{"formula": "MgZnO₂", "sg": "I4₁/amd", "xc": "rigid-ion Morse (force field)", "average volume per atom [Å³ per atom]": 9.3}
{"formula": "K₄Au₄Se₂TeS", "sg": "Imm2", "xc": "DFT-PBEsol", "electron effective mass [m_0]": 0.41}
{"formula": "OsNO₂F₆", "sg": "Cmmm", "case": "at 6 gigapascals", "xc": "MS1", "remark": "doubtful: differences from other cells or methods may come from unequal k-meshes, smearings or other settings", "highest spin moment of any atom [μ_B]": 2.228}
{"formula": "Cs₂PdF₆", "sg": "P-3m1", "case": "at 10 gigapascals", "xc": "DFT (r2SCAN)", "softest optical mode frequency at q = 0 (negative if unstable) [cm-1]": 94.18, "mean clamped-ion dielectric constant": 3.016, "orientationally averaged refractive index in the long-wavelength limit": 1.737, "birefringence (n_e − n_o)": -0.023}
{"formula": "NiSn", "sg": "Pmmn", "xc": "DFT-PBEsol", "density of states within about 0.2 eV of the Fermi energy [states/eV per atom]": 0.414, "mean magnitude of the group velocity on the Fermi surface [10⁵ m/s]": 5.511}
{"formula": "BeAu₂SiTe₄", "sg": "I-4", "xc": "LAK", "average volume per atom [Å³ per atom]": 28.8}
{"formula": "ScSbTi4O11", "sg": "Cm", "xc": "hybrid DFT (HSE06)", "calculated smallest valence-to-conduction band gap at the same k-point [eV]": 3.143}
{"formula": "RbKCdTe₂", "sg": "I-4m2", "xc": "WC", "E_form [eV/atom]": -0.72}
{"formula": "TiIrCoAl", "sg": "F-43m", "case": "at 16 GPa", "xc": "DFT (r2SCAN)", "density of states within about 0.2 eV of the Fermi energy [states/eV per atom]": 0.259, "mean magnitude of the group velocity on the Fermi surface [10⁵ m/s]": 4.629, "electron spin polarization in an energy window around E_F [%]": 99.99, "highest spin moment of any atom [μ_B]": 1.194}
{"formula": "In₂Ga₂Se₃Te", "sg": "Cm", "case": "under biaxial strain of +2% in the (100) plane", "xc": "SevenNet-0+D3(BJ) (machine-learned potential)", "remark": "without LO-TO splitting", "highest phonon wavenumber at q = 0 (without LO–TO splitting) [cm-1]": 242}
{"formula": "In₃GaN₂As₂", "sg": "Cm", "case": "under biaxial strain of +0.5% in the (010) plane", "xc": "DFT (r2SCAN)", "softest optical mode frequency at q = 0 (negative if unstable) [cm-1]": 49.51}
{"formula": "NbRuCu₂", "sg": "P4/mmm", "xc": "DFT-PBEsol", "C13 [GPa]": 172.1, "C33 [GPa]": 255.1, "C44 [GPa]": 111.4, "polarization-averaged intraband plasma energy [eV]": 4.904, "intraband plasma frequency ω_p (E ∥ ab) [eV]": 5.418, "Drude plasma energy ħω_p along the c axis [eV]": 3.666}
{"formula": "PbSiC₃", "sg": "R-3m", "xc": "r²SCAN+rVV10", "mass per unit volume [g cm⁻³]": 5.846, "mean NN distance [angstrom]": 1.724, "a-axis lattice constant [angstrom]": 3.149, "length of lattice vector c [angstrom]": 53.85, "⟨d_NN⟩ (Pb site, 4-fold coordination) [angstrom]": 2.529}
{"formula": "Zr₃Ti₃Al₂Si", "sg": "P-62m", "xc": "hybrid DFT (HSE06)", "calculated band gap [eV]": 0.00}
{"formula": "Sr₆TiO₈", "sg": "Fm-3m", "xc": "DD-PBE0+SOC", "calculated smallest valence-to-conduction band gap at the same k-point [eV]": 5.744}
{"formula": "Cs₂SeF₄Cl₂", "sg": "I4/m", "xc": "SG4", "mean clamped-ion dielectric constant": 2.404, "orientationally averaged refractive index in the long-wavelength limit": 1.550, "birefringence (n_e − n_o)": 0.163}